Simulation summary

3C-SiC (F-43m), Ni on Si's site, charge -1, 3 unpaired electrons, no free-carrier scattering, 1e20 defects/cm³ by HSE06 (partly with r2SCAN force constants) + T-matrix and Boltzmann transport (remark: the same calculation in r2SCAN missed its lab check on dopants that give free carriers; leaves out scattering by the defect's spin or reorientation; from a small supercell, whose images affect the defect strongly) => mean phonon-defect scattering rate from the mass change alone (2 THz) 0.086 ns⁻¹, mean phonon-defect scattering rate from the mass change alone (3 THz) 0.52 ns⁻¹, mean phonon-defect scattering rate from the mass change alone (4 THz) 2.2 ns⁻¹, mean phonon-defect scattering rate from the mass change alone (6 THz) 29 ns⁻¹, mean phonon-defect scattering rate from the mass change alone (8 THz) 110 ns⁻¹, mean phonon-defect scattering rate from the mass change alone (12 THz) 43 ns⁻¹